First-principles data

K2Hg7 [P-3m1] by DFT (PBEsol) → E_form -0.23 eV atom⁻¹
ordered Cd₀.₇₅Zn₀.₂₅Se [Pc, No. 7] by revTPSS (remark: doubtful: it includes the strain energy of another functional's geometry) → E_form -0.56 eV atom⁻¹